Computed values

compound	case	theory	remark	length of the Cl–Ta bond [Å]	height h above the top non-H atom of the adsorbate-free slab [Å]
AlN(10-10) (clean surface)	Cl atom (bonded to Ta) of intact adsorbed TaCl5, coverage 1.08 × 10¹⁴ cm⁻²	r2SCAN+rVV10	partly dissociated, with a bond stretched by over 18%; at best metastable, as a reacted form is lower	2.34	3.9
hydroxylated m-ZrO2(-111) slab with 4.5 bridge-bonded OH per nm² of surface	Cl atom (in Cl4Ta; bonded to Ta) of the adsorbed product of the step O-H* + TaCl5 → O-TaCl4* + HCl, coverage 0.75 × 10¹⁴ cm⁻²	r2SCAN+rVV10	the product may have lower forms	2.33	3.4